Simulation summary

Within optPBE-vdW, HfZrTiTe4Se2 in Cm (remark: doubtful: it includes the strain energy of another functional's geometry) is found to have a mixing energy relative to HfZrTiTe<sub>6</sub> and HfZrTiSe<sub>6</sub> in the Cm structure of -2.157 meV atom⁻¹.